Q: What does r2SCAN give for lithium gold molybdenum oxide (LiAuMoO4) [I-4, tetragonal] (remark: without LO-TO splitting)?
A: The highest Γ-point phonon frequency is 870 1/cm.

Q: What does r2SCAN give for TaCoIrAl [Pmmm] (on the lattice of TaRuIrAl) (remark: without LO-TO splitting)?
A: The highest Γ-point phonon frequency is 317 1/cm.

Task: estimate the r2SCAN result for nickel germanide (Ni7Ge) [Fm-3m, cubic] (biaxial ε_∥ = +2.4%, (001) plane) (remark: without LO-TO splitting).
Answer: highest Γ-point phonon frequency 299 1/cm

Q: What does r2SCAN give for ordered Cd0.5Zn0.5Se0.75Te0.25 [C2, monoclinic] (remark: without LO-TO splitting)?
A: The highest Γ-point phonon frequency is 207 1/cm.

Task: estimate the PBEsol result for ordered Ga0.4Al0.6N [I4/mmm, tetragonal] (2 GPa) (remark: without LO-TO splitting).
Answer: highest Γ-point phonon frequency 770 1/cm

Q: What does PET-MAD-S 1.6 (machine-learned potential) give for AgHg2AlSe2S2 [Cm, monoclinic] (remark: without LO-TO splitting)?
A: The highest Γ-point phonon frequency is 443 1/cm.

Task: estimate the r2SCAN result for CuSnBi intermetallic [P63mc, hexagonal] (1 GPa) (remark: without LO-TO splitting).
Answer: highest Γ-point phonon frequency 175 1/cm

Q: What does MACE-MPA-0 (machine-learned potential) give for ordered Hf0.5Ti1.5Zn [P-3m1, trigonal] (remark: without LO-TO splitting)?
A: The highest Γ-point phonon frequency is 214 1/cm.

Task: estimate the PBEsol result for ordered Cd0.75Hg0.25Pt [I4/mmm, tetragonal] (lattice fixed to that of Cd3Pt4Zn) (remark: without LO-TO splitting).
Answer: highest Γ-point phonon frequency 196 1/cm

Q: What does r2SCAN give for sodium silver platinum fluoride (NaAgPtF6) [P312, trigonal] (remark: without LO-TO splitting)?
A: The highest Γ-point phonon frequency is 569 1/cm.

Task: estimate the MACE-MPA-0 (machine-learned potential) result for Al4Sn intermetallic [I4/m, tetragonal] (remark: without LO-TO splitting).
Answer: highest Γ-point phonon frequency 230 1/cm

Task: estimate the r2SCAN+rVV10 result for massicot (PbO) (biaxial ε_∥ = +0.5%, (100) plane) (remark: without LO-TO splitting).
Answer: highest Γ-point phonon frequency 444 1/cm

Q: What does HSE06 give for V5Ga intermetallic [Cmmm, orthorhombic] (remark: without LO-TO splitting)?
A: The highest Γ-point phonon frequency is 320 1/cm.

Q: What does r2SCAN+D3(BJ) give for HfZrS3Se [Pm] (+2% uniaxial strain along [001]) (remark: without LO-TO splitting)?
A: The highest Γ-point phonon frequency is 317 1/cm.

Q: What does r2SCAN give for ordered InP0.25As0.5Sb0.25 [Pmm2, orthorhombic] (remark: without LO-TO splitting)?
A: The highest Γ-point phonon frequency is 305 1/cm.

Task: estimate the SevenNet-l3i5 (machine-learned potential) result for Cu2GaAl2 intermetallic [P-3m1, trigonal] (remark: without LO-TO splitting).
Answer: highest Γ-point phonon frequency 330 1/cm